gaseous Si(nPr)Cl2, name: dichloro(propyl)silicon by binary-encounter-Bethe (BEB) theory on G0W0 levels//ωB97X-D3(BJ) (remark: not checked against measurements) → electron energy at the ionization cross section maximum 68 eV
gaseous AsMe2(OiPr), name: isopropoxydimethylarsine by binary-encounter-Bethe (BEB) theory on Hartree-Fock orbitals with an ωB97M-V threshold (remark: not checked against measurements) → electron energy at the ionization cross section maximum 74 eV
gaseous SiFClBrI, name: bromochlorofluoroiodosilane by binary-encounter-Bethe (BEB) theory on G0W0 levels//ωB97X-D3(BJ) (remark: not checked against measurements) → electron energy at the ionization cross section maximum 66 eV
gaseous [GaBr3]2, name: gallium tribromide dimer by binary-encounter-Bethe (BEB) theory on G0W0 levels//ωB97X-D3(BJ) (remark: not checked against measurements) → electron energy at the ionization cross section maximum 64 eV
gaseous GaMe2(PH3), name: dimethyl(phosphine)gallium by binary-encounter-Bethe (BEB) theory on G0W0 levels//ωB97X-D3(BJ) (remark: not checked against measurements) → electron energy at the ionization cross section maximum 65 eV
gaseous CHF3, name: trifluoromethane by binary-encounter-Bethe (BEB) theory on G0W0 levels//ωB97X-D3(BJ) (remark: not checked against measurements) → electron energy at the ionization cross section maximum 118 eV
gaseous SbHBr2, name: dibromohydridoantimony by binary-encounter-Bethe (BEB) theory on G0W0 levels//ωB97X-D3(BJ) (remark: not checked against measurements) → electron energy at the ionization cross section maximum 57 eV
gaseous SiCl3(hfac), name: trichloro(hexafluoroacetylacetonato)silane by binary-encounter-Bethe (BEB) theory on G0W0 levels//ωB97X-D3(BJ) (remark: not checked against measurements) → electron energy at the ionization cross section maximum 92 eV
gaseous Mg(O2CH), name: (formato)magnesium by binary-encounter-Bethe (BEB) theory on G0W0 levels//ωB97X-D3(BJ) (remark: not checked against measurements) → electron energy at the ionization cross section maximum 74 eV
gaseous SbH2(NH2), name: amidodihydridoantimony by binary-encounter-Bethe (BEB) theory on G0W0 levels//ωB97X-D3(BJ) (remark: not checked against measurements) → electron energy at the ionization cross section maximum 62 eV
gaseous AlCl(NH2)2, name: diamidochloroaluminium by binary-encounter-Bethe (BEB) theory on G0W0 levels//ωB97X-D3(BJ) (remark: not checked against measurements) → electron energy at the ionization cross section maximum 70 eV
gaseous AlMe(OSiMe3), name: methyl(trimethylsiloxo)aluminium by binary-encounter-Bethe (BEB) theory on G0W0 levels//ωB97X-D3(BJ) (remark: not checked against measurements) → electron energy at the ionization cross section maximum 68 eV